Computed values

- W$_2$MoS$_3$Se$_3$ [#8], freestanding sheet, 2L: rev-vdW-DF2 (remark: doubtful) average electron effective mass 0.46 m_e
- Cd3Mg2ZnTe6 [P31m]: DFT (PBEsol) average electron effective mass 0.10 m_e
- Sc$_2$InGaO$_6$ [#146]: DFT (PBEsol) average electron effective mass 0.37 m_e
- Bi$_4$O$_4$TeSe [#65]: DFT (r2SCAN) average electron effective mass 0.17 m_e
- La$_3$Y$_3$Nb$_2$O$_{14}$ [#5]: DFT (r2SCAN) (remark: doubtful) average electron effective mass 1.66 m_e
- Sn$_2$S$_3$Se [#8]: rev-vdW-DF2 (remark: doubtful) average electron effective mass 0.35 m_e
- B$_{12}$P$_6$As$_3$BiSb$_2$ [#6]: GFN1-xTB (tight binding) average electron effective mass 0.52 m_e
- Ga$_2$TeSe [#164]: PBE+D4 (remark: doubtful) average electron effective mass 0.07 m_e
- r-BN [#160], freestanding sheet, 1L nanosheet: TPSS (remark: doubtful) average electron effective mass 0.95 m_e
- In$_2$SiGeO$_7$ [#8]: PBEsol+D3(BJ) average electron effective mass 0.29 m_e
- Al$_6$As$_2$PSb$_3$ [#157]: DFT (PBEsol) average electron effective mass 0.12 m_e
- paraguanajuatite (Bi$_2$Se$_3$), freestanding sheet, 1L nanosheet: r2SCAN+D3(BJ) average electron effective mass 0.13 m_e
- SnGeSi$_{10}$ [#8]: GLLB-SC average electron effective mass 0.27 m_e
- AlIn$_2$Ga$_3$P$_6$ [#8]: DFT (PBEsol) (remark: doubtful) average electron effective mass 0.23 m_e
- GaYAlN3 [C2/m]: DFT (PBEsol) average electron effective mass 0.42 m_e
- Bi$_2$Sb$_2$SeTe$_5$ [#6], freestanding sheet, 1L nanosheet: PBE+D3(BJ) average electron effective mass 0.10 m_e
- MgHfZrO$_5$ [#38]: DFT (r2SCAN) average electron effective mass 2.01 m_e
- Mg$_3$Cd$_2$Be$_3$S$_8$ [#35]: DFT (PBE) average electron effective mass 0.26 m_e
- Rb2Au2IBr5 [P1]: DFT (PBEsol) average electron effective mass 0.14 m_e
- CdHg$_3$I$_5$Br$_3$ [#25]: DFT-LDA average electron effective mass 0.18 m_e
- Rb2LiAu3 [P-3m1]: r2SCAN+SOC (remark: doubtful: the gap is so narrow that the bands may be inverted) average electron effective mass 0.43 m_e
- Ga$_3$Al$_3$As$_2$PSb$_3$ [#157]: PBE+D3(BJ) average electron effective mass 0.15 m_e
- Sc$_2$GaAl$_3$N$_6$ [#12]: WC (remark: doubtful) average electron effective mass 0.47 m_e
- NaLiBi$_2$O$_6$ [#155]: DFT (r2SCAN) average electron effective mass 0.58 m_e